Rb3AgMg2Cl9 (P-3m1) / r2SCAN+rVV10 / Mg–Cl nearest-neighbor distance 2.47 Å / Ag–Cl nearest-neighbor distance 2.57 Å / Rb–Cl nearest-neighbor distance 3.51 Å
orthorhombic Ac₂CsF₇ (Cmmm, orthorhombic) / DFT-r2SCAN / Ac–F nearest-neighbor distance 2.42 Å / Cs–F nearest-neighbor distance 3.35 Å
monoclinic Zn₃Mn₂V₄C₃ (C2/c, monoclinic) / DFT-r2SCAN / V–C nearest-neighbor distance 1.98 Å / Mn–C nearest-neighbor distance 2.02 Å / Mn–Zn nearest-neighbor distance 2.67 Å
hexagonal ZnO (P6₃mc, hexagonal) / DFT-r2SCAN / Zn–O nearest-neighbor distance 1.97 Å